First-principles data

- Ru(cymene)(chd) adsorbed on Ru(10-15) precovered with 0.6 cymene per nm², 1.69 nm² cell, chd: 1,3-cyclohexadiene, cymene: p-cymene: rev-vdW-DF2 (remark: an adsorbate's ring lies on the surface, and has nearly left its metal; it may split as it lands; the search may have missed a lower arrangement of the layer) net Bader charge of the adsorbate -0.86 e, change in work function due to adsorption -0.59 eV, highest-frequency harmonic mode of the adsorbate 3060 1/cm
- SiH2 adsorbed on Si-terminated Mo3Si(110) precovered with 14.8 Si per nm², 1.35 nm² cell: rev-vdW-DF2 (remark: the surface itself rearranges; an adsorbed state may be short-lived; the layer has a lower arrangement that the search missed) net Bader charge of the adsorbate 0.14 e, change in work function due to adsorption -0.09 eV, highest-frequency harmonic mode of the adsorbate 2125 1/cm